Zr2Ni2AlBi (I-42d, tetragonal) by r²SCAN shifted to the HSE06 gap => calculated offset of the absorption onset above the band gap 0.13 eV, photon energy hν at the 10 per micron onset of direct absorption 1.29 eV, direct-transition absorption coefficient α(589 nm) 47 per μm, ideal solar cell efficiency η (thickness L = 0.5 μm, direct absorption) 20.1 %
LiBa2NpO6 (C2/m) by r²SCAN shifted to the HSE06 gap + SOC => calculated offset of the absorption onset above the band gap 0.03 eV, photon energy hν at the 10 per micron onset of direct absorption 4.30 eV, direct-transition absorption coefficient α(589 nm) 0.00 per μm, ideal solar cell efficiency η (thickness L = 0.5 μm, direct absorption) 7.4 %
TaMoS<sub>4</sub> (#35) by r²SCAN+rVV10 shifted to the HSE06 gap => calculated offset of the absorption onset above the band gap 0.20 eV, photon energy hν at the 10 per micron onset of direct absorption 0.75 eV, direct-transition absorption coefficient α(589 nm) 2.0 per μm, ideal solar cell efficiency η (thickness L = 0.5 μm, direct absorption) 14.7 %
K<sub>3</sub>CeSb<sub>2</sub>O<sub>6</sub> (#164) by r²SCAN+U shifted to the HSE06 gap => calculated offset of the absorption onset above the band gap 2.84 eV, photon energy hν at the 10 per micron onset of direct absorption 5.22 eV, direct-transition absorption coefficient α(589 nm) 0.00 per μm, ideal solar cell efficiency η (thickness L = 0.5 μm, direct absorption) 0.3 %
NiIn2PuO8 (C2/m) by r²SCAN+U shifted to the HSE06 gap => calculated offset of the absorption onset above the band gap 0.45 eV, photon energy hν at the 10 per micron onset of direct absorption 2.29 eV, direct-transition absorption coefficient α(589 nm) 0.42 per μm, ideal solar cell efficiency η (thickness L = 0.5 μm, direct absorption) 17.0 %
Na<sub>3</sub>PaPu<sub>3</sub>Se<sub>8</sub> (#166) by r²SCAN+rVV10 shifted to the HSE06 gap => calculated offset of the absorption onset above the band gap 0.00 eV, photon energy hν at the 10 per micron onset of direct absorption 1.75 eV, direct-transition absorption coefficient α(589 nm) 2.7 per μm, ideal solar cell efficiency η (thickness L = 0.5 μm, direct absorption) 25.0 %
DyHoCF<sub>2</sub> (#156) by r²SCAN shifted to the HSE06 gap (remark: 4f levels left out) => calculated offset of the absorption onset above the band gap 0.19 eV, photon energy hν at the 10 per micron onset of direct absorption 2.23 eV, direct-transition absorption coefficient α(589 nm) 4.1 per μm, ideal solar cell efficiency η (thickness L = 0.5 μm, direct absorption) 18.6 %
Sr<sub>3</sub>Sc<sub>2</sub>Bi<sub>4</sub> (#12) by r²SCAN+rVV10 shifted to the HSE06 gap => calculated offset of the absorption onset above the band gap 0.15 eV, photon energy hν at the 10 per micron onset of direct absorption 1.31 eV, direct-transition absorption coefficient α(589 nm) 29 per μm, ideal solar cell efficiency η (thickness L = 0.5 μm, direct absorption) 25.0 %
W<sub>3</sub>MoTe<sub>2</sub>Se<sub>6</sub> (#187) by r²SCAN+rVV10 shifted to the HSE06 gap => calculated offset of the absorption onset above the band gap 0.47 eV, photon energy hν at the 10 per micron onset of direct absorption 1.82 eV, direct-transition absorption coefficient α(589 nm) 20 per μm, ideal solar cell efficiency η (thickness L = 0.5 μm, direct absorption) 20.1 %
monoclinic silver antimony sulfide (#15) by r²SCAN shifted to the HSE06 gap => calculated offset of the absorption onset above the band gap 0.19 eV, photon energy hν at the 10 per micron onset of direct absorption 2.65 eV, direct-transition absorption coefficient α(589 nm) 0.00 per μm, ideal solar cell efficiency η (thickness L = 0.5 μm, direct absorption) 14.9 %
FrAcPo<sub>2</sub> (#166) by r²SCAN+rVV10 shifted to the HSE06 gap => calculated offset of the absorption onset above the band gap 0.21 eV, photon energy hν at the 10 per micron onset of direct absorption 2.59 eV, direct-transition absorption coefficient α(589 nm) 0.00 per μm, ideal solar cell efficiency η (thickness L = 0.5 μm, direct absorption) 13.4 %
BaSrMgAs<sub>2</sub> (#36) by r²SCAN+rVV10 shifted to the HSE06 gap => calculated offset of the absorption onset above the band gap 0.32 eV, photon energy hν at the 10 per micron onset of direct absorption 2.47 eV, direct-transition absorption coefficient α(589 nm) 3.0 per μm, ideal solar cell efficiency η (thickness L = 0.5 μm, direct absorption) 21.2 %